DFT results

| Crystal | Theory | Remark | Closest Si separation at the energetically most favourable adsorption site [Å] | Adsorption height at the most stable site, measured from the clean surface's topmost atom [Å] | Bader charge at the most stable site [e] | abs(μ$_{spin}$) on the adatom (Hirshfeld, lowest site) [μB] |
|---|---|---|---|---|---|---|
| a single Ni adatom on Si(100)-(2×1), with one Cl on each dimer atom | r2SCAN+rVV10 | it lies within the top layers, so is no ordinary adatom | 2.20 | -2.33 | -0.58 | 0.00 |